Simulation summary

Formula; Symmetry; Case; Theory; Remark; Result; lab value
Sr2AlNbO6; Fm-3m; +3% biaxial strain in the (001) plane; r²SCAN; -; volume 12.3 Å³/atom; -
Ni2AgCuAl6; P3m1; -; MACE-MPA-0 (machine-learned potential); -; bulk modulus 112 GPa; -
Ga5In2P5Sb2; R3m, No. 160; pressurized to 0.5 GPa; r²SCAN; -; "lattice constant a 4.076 Å; lattice constant c 70.03 Å; density 4.830 g/cm³; mean distance to the nearest neighbour 2.430 Å; shortest distance from In to its first shell of neighbours 2.520 Å; longest distance from In to its first shell of neighbours 2.814 Å"; -
YbLiO2; I4_1/amd, No. 141; -; r²SCAN; -; mean electron mass 0.46 m_e; -
MgRbCsI4; Cmmm, No. 65; -; r2SCAN+rVV10; doubtful: it includes the strain energy of another functional's geometry; energy relative to the I4mm order -0.166 meV/atom; -
VNbCr2O8; Pmmm, No. 47; constrained to the Ti2NbVO8 lattice; LDA; -; net moment 0.49 μB/atom; -
Co2B; P6_3/mmc, No. 194; constrained to the Pt2B lattice; HSE06; -; net moment 1.33 μB/atom; unstrained Co2B (I4/mcm): saturation moment per atom = 0.507 μB (printed per 3d atom)
Al6Pd2CaSr; Amm2, No. 38; -; PET-OMat-S (machine-learned potential); -; volume 20.6 Å³/atom; -
Zn2NbGe; P4/mmm, No. 123; -; GGA-PBEsol; -; "density of states within about 0.2 eV of the Fermi level 0.563 states/eV per atom; mean Fermi velocity 5.380 10⁵ m/s; shear modulus (Hill average) 50.40 GPa; Young's modulus (Hill average) 134.5 GPa; elastic constant C11 197.5 GPa; elastic constant C12 109.5 GPa"; -
L21 SnCo2Nb; -; -; GGA-PBEsol; -; net moment 0.41 μB/atom; saturation moment per atom = 0.172 μB
MnScSi; P4/nmm, No. 129; -; GGA-PBEsol; -; net moment 0.66 μB/atom; -
AgGdMg2; I4/mmm, No. 139; -; GGA-PBEsol; -; "density of states within about 0.4 eV of the Fermi level 1.187 states/eV per atom; largest spin moment on one atom 7.174 μB"; -